DFT results

cesium auride oxide (space group P63/mmc, hexagonal) by r2SCANh => calculated least direct gap 2.38 eV, calculated band gap with spin-orbit coupling 2.29 eV, density 5.37 g/cm³, energy above competing phases -26 meV/atom
TaMn2B4 (space group Immm, orthorhombic), double counting: fixed, bands: r2scan, kelvin: 600 by r2SCAN+DMFT at 600 K with a fixed double counting => magnetic ions' share of the states at the poorer edge of the gap by DMFT, taken as 0 if there is no gap or a wide band sets it 0.00 %
Sc2Fe3Ru (space group P63/mmc, hexagonal) by PBEsol (remark: the magnetic order is undecided) => net moment 0.00 μB per atom
BaSr2Be6As6 (space group P-31m, trigonal) by r2SCAN => density 4.59 g/cm³, cohesive energy 3.74 eV/atom